Computed values

According to rev-vdW-DF2, SiCl₃N(C(CH₃)(NCH₃))(CH₃) adsorbed on the Si-terminated (111) surface of NiSi₂ (remark: a lower, chelated state may have been missed) has a vibrational zero-point energy change accompanying adsorption of 0.04 eV, a net QTAIM charge on the adsorbate of -0.14 e, an adsorbate-induced work function change, one adsorbate per 1.54 nm² of -1.03 eV and a highest unscaled harmonic adsorbate frequency ω_max of 3058 cm-1.
At the PBEsol + Boltzmann transport with a constant mean free path level, Cu₅S₇Sn₂ (space group C2) (r2SCAN structure, axes b < c < a) (remark: not checked against measurements) shows a transverse Lorentz-force magnetoresistance Δρ/ρ (mean over three axes, B × MFP = 100 T nm) of 1.8 %, a transverse Lorentz-force magnetoresistance Δρ/ρ (mean over three axes, B × MFP = 1000 T nm) of 41 %, an orbital contribution to the longitudinal magnetoresistance at Bλ = 100 T nm, averaged over x, y and z of 1.1 % and an orbital contribution to the longitudinal magnetoresistance at Bλ = 1000 T nm, averaged over x, y and z of 24 %.
According to HSE06 (partly with r2SCAN force constants) + T-matrix and Boltzmann transport, an As substitutional on N in AlN (aluminum nitride) (charge +2, 2 unpaired electrons, no free-carrier scattering, 1e20 defects/cm³) (remark: the same calculation in r2SCAN missed its lab check on dopants that give free carriers; the defect's scattering is probably a little low; leaves out scattering by the defect's spin or reorientation; rough, as its electronic state depends on the k-points) has a mean phonon-defect scattering rate at 2 THz (force-constant perturbation only) of 13 ns⁻¹, a mean phonon-defect scattering rate at 3 THz (force-constant perturbation only) of 160 ns⁻¹, a mean phonon-defect scattering rate at 4 THz (force-constant perturbation only) of 220 ns⁻¹, a mean phonon-defect scattering rate at 6 THz (force-constant perturbation only) of 270 ns⁻¹, a mean phonon-defect scattering rate at 8 THz (force-constant perturbation only) of 180 ns⁻¹ and a mean phonon-defect scattering rate at 12 THz (force-constant perturbation only) of 190 ns⁻¹.
At the r2SCAN+rVV10 level, a C atom (bonded to H, N and C; one of 2 alike) of gaseous pyridine (isolated molecule) shows an internuclear distance of the carbon-hydrogen bond of 1.09 Å, an internuclear distance of the carbon-nitrogen bond of 1.33 Å and a bonded C–C distance of 1.39 Å.
At the CCSD(T)//ωB97X-D3(BJ) level, gaseous Ru(NH3) (name: ammineruthenium) (remark: not checked against measurements; a ground state's spin is unsure) shows an ionisation energy (vertical) of 5.80 eV, an adiabatic ionization potential of 5.67 eV, a VEA of 0.58 eV and an adiabatic electron affinity (anion is a weakly bound complex of fragments) of 0.84 eV.
According to PBEsol, randomly placed Al vacancies in RhAl (space group Pm-3m) (11.8 per 100 lattice sites, or 24% of the Al sites) has a g(EF), electronic density of states per atom at the Fermi level of 0.43 states/(eV atom).
According to PBE0-D3(BJ), the gas-phase reaction AlH2(NiPr2) → AlH2(NHiPr) + propene has an imaginary frequency of the transition state (absolute value) of 1168 cm-1, a breaking C-H bond length in the transition state of 1.688 Å, a breaking N-C bond length in the transition state of 1.554 Å and a length of the incipient N-H bond at the first-order saddle point of 1.163 Å.
According to transition-state theory on optB88-vdW//r2SCAN+rVV10, MoCl5 adsorbed on a full inhibitor layer of butylphosphonic acid (bound by BuPO3H2 + OH* → PC4H10O3* + H2O; 3.4 per nm²), less one molecule per cell, on amorphous SiO2 with 4.1 OH per nm² (1.45 nm² cell, gas at 10 Pa) (remark: not checked against measurements; one patch of a glass that a learned potential made; the slab has a lower form; with estimated vibrations) has a log10 of the equilibrium fractional coverage of the molecular (non-dissociated) precursor state at 400 °C, ignoring its reactions of -0.3.
According to r2SCAN ΔSCF on r2SCAN+rVV10 geometries, a Cl atom (bonded to Ti, and to Al of the surface; one of 2 alike) of intact adsorbed TiCl4 on pristine aluminum (111) substrate (coverage 0.91 per nm²) (remark: not checked against measurements) has a ΔBE(Cl 2p3/2) vs. Cl bonded to Ti in TiCl₄(g) (adsorbate-free surface work function Φ added) of -3.14 eV, an initial-state contribution to the Cl 2p3/2 core-level shift relative to Cl bonded to Ti in gas-phase TiCl₄, with the work function of the adsorbate-free surface added of -0.90 eV and an electronic relaxation part of the work-function-corrected chlorine 2p3/2 XPS shift vs. Cl attached to Ti in TiCl₄ vapour (Φ of the adsorbate-free surface added) of -2.24 eV.
According to rev-vdW-DF2, Mo(s) formation from Mo(PF₃)₆(g) and 18 CH₃CH₂OH(g) with 18 CH₃CHO(g), 6 PH₃(g) and 18 HF(g) as by-products (remark: this method missed its lab check, putting depositions too far uphill) has an electronic energy of reaction of 27.33 eV, a thermodynamic driving force as ΔG of reaction at 200 °C, each gas at 1 bar of 6.59 eV, a thermodynamic driving force as ΔG of reaction at 300 °C, each gas at 1 bar of 3.03 eV and a thermodynamic driving force as ΔG of reaction at 400 °C, each gas at 1 bar of -0.54 eV.
According to r2SCAN+rVV10 on rescaled PBEsol geometries, the (2 -1 1) surface of RuAl (space group Pm-3m) (unreconstructed, vicinal to Al-ended (100), lowest-energy edge termination in PBEsol at midway chemical potentials, whose least coordinated atom is Al with 6 neighbours, stoichiometric) (remark: not checked against measurements) has a work function φ of 4.40 eV.
According to r2SCAN+rVV10, a parallel bilayer of WSe2 with its upper layer shifted 1/6 of the cell's long diagonal from AbA AbA stacking (at -1% biaxial strain, sites lettered from the bottom, anions in capitals, AbA BcB is at 1/3) (remark: not checked against measurements) has a stacking energy relative to AbA BcB of 41.40 meV per unit cell, an interlayer spacing d (between the facing atomic planes) of 3.633 Å and an electrostatic potential difference (vacuum above minus vacuum below) of -7.4 mV.
According to HSE06 on r2SCAN+rVV10 geometries, a free-standing (101) slab of tetragonal (P42/nmc) HfO₂ with 3 cation layers (indexed on a 3.6 × 3.6 × 5.2 Å cell, with 4 × (O replaced by 2 F) on each face per 45 Å² cell) (remark: not checked against measurements; it may have no barrier to the lower form; only metastable; the k-mesh can miss a band edge) has a VBM depth below the mean vacuum level of the two faces of 11.47 eV, an electron affinity E_vac − EC (avg. of both sides) of 4.85 eV and a calculated E_gap (counting any surface states) of 6.62 eV.
According to rev-vdW-DF2, a cyclo[CH(SiCl₃)CHCHCHCH] adsorbate on CsCl-type RuSi(110), Ru/Si-terminated has a vibrational zero-point energy change accompanying adsorption of 0.03 eV, a net QTAIM charge on the adsorbate of -0.26 e, an adsorbate-induced work function change, one adsorbate per 0.97 nm² of -0.32 eV and a highest unscaled harmonic adsorbate frequency ω_max of 3103 cm-1.
According to r2SCAN+rVV10, GaMe3 adsorbed on Si(111), with one H on each top Si atom (coverage 0.87 per nm², intact) (remark: not checked against measurements) has a binding energy to the surface (negative if bound) of -0.37 eV.
At the LAK on r2SCAN geometries level, an O atom (bonded to 1 In, 1 Ga and 1 Zn; 2.71 Å from the defect) at interstitial H (charge -1; as a hydroxyl; nearest metals Zn at 2.3 Å, Zn at 2.3 Å, Zn at 2.5 Å, In at 2.7 Å and In at 3.1 Å) in amorphous In-Ga-Zn-O (In:Ga:Zn = 4:2:3) (remark: such values missed their lab check; a learned potential made the glass; it may ionize in a larger cell; metals trap two of the electrons, and in HSE06 such forms are almost never as stable as charge +1) shows a ¹⁷O quadrupole coupling constant (C_Q) of 4.34 MHz.